Computed values

When NiAs-type magnesium selenide is calculated with SCAN, the relative energy (rocksalt phase = 0) is 9.68 meV atom⁻¹.